{"compound": "GeIr₂SnTa₂", "space_group": "#6", "method": "r2SCAN shifted to the HSE06 gap", "refractive index at 589 nm (along b)": 4.67, "refractive index at 589 nm (at 7° from a)": 4.68, "refractive index at 589 nm (nearly perpendicular to the ab plane)": 4.70}
{"compound": "RbNa2PSe4", "space_group": "P-421c", "method": "r2SCAN+rVV10 shifted to the HSE06 gap", "refractive index at 589 nm (across c)": 2.27, "refractive index at 589 nm (along c)": 2.22}
{"compound": "Al₂BaO₁₄P₄", "space_group": "#2", "method": "r2SCAN shifted to the HSE06 gap", "refractive index at 589 nm (at 39° from c)": 1.59, "refractive index at 589 nm (at 30° from b)": 1.61, "refractive index at 589 nm (at 60° from a)": 1.61}
{"compound": "AlBiCaO₄", "space_group": "#63", "method": "r2SCAN shifted to the HSE06 gap + spin-orbit coupling", "refractive index at 589 nm (along a)": 2.18, "refractive index at 589 nm (along b)": 2.26, "refractive index at 589 nm (along c)": 2.30}